Sn<sub>3</sub>Cd<sub>5</sub>Rb<sub>2</sub> (#139) / r2SCAN / density ρ: 5.68 g/cm3 / E<sub>hull</sub> (compound itself excluded from the hull): 83 meV per atom / cohesive energy E<sub>c</sub>: 1.77 eV per atom / density of states at the Fermi level: 0.37 per eV per atom
MoTaMn<sub>2</sub>O<sub>6</sub> (#146) / r2SCAN+U / largest atom-resolved magnetic moment: 4.18 μ_B / μ_0M_s: 0.69 T / FM stabilisation energy against the most favourable competing order: -78 meV per magnetic atom
FeCaCsTe<sub>3</sub> (#63) / HSE06 / theoretical band-gap energy: 1.68 eV
RbTiF5 (I4/mmm) / r2SCAN+rVV10 / density ρ: 3.21 g/cm3 / E<sub>hull</sub> (compound itself excluded from the hull): 79 meV per atom / cohesive energy E<sub>c</sub>: 5.01 eV per atom
Cr<sub>5</sub>CsSe<sub>8</sub> (#12) / r2SCAN / highest hole effective mass in any crystal direction: 10.45 m_0 / valence-band DOS effective mass: 2.27 m_0 / separation ΔE between the top valence band and the next lower band at the hole band edge: 0.25 eV / minimum splitting between the top two valence bands near the VBM: 0.03 eV
Sn<sub>2</sub>PdFeO<sub>6</sub> (#65) / r2SCAN+U / formation enthalpy: -1.55 eV per atom
Ac<sub>2</sub>SeS<sub>2</sub> (#62) / r2SCAN+D4 / formation enthalpy: -2.51 eV per atom
tavorite-type Fe(SO4)(OH) (C2/c) / r2SCAN / formation enthalpy: -1.45 eV per atom